{"compound": "La2Mn4RhB4", "space_group": "Fmmm, #69", "method": "r²SCAN", "average distance between Rh and its 4 nearest neighbours [Å]": 2.236}